{"formula": "substitutional Al on Si sites at the WSi₂(110)/TiN(111) interface (tetragonal WSi₂, Ti-terminated TiN)", "case": "one solute per 0.71 nm² of interface, lattice-matched at 4:9 surface cells with a 0.2° twist, mismatch strain of 1.2% and 0.4% taken up by TiN", "xc": "GGA-PBEsol", "remark": "not checked against measurements; an idealized interface, with no sites tried inside the TiN", "segregation energy from a substitutional site in bulk WSi2 (negative if bound) (most stable site) [eV]": 0.11}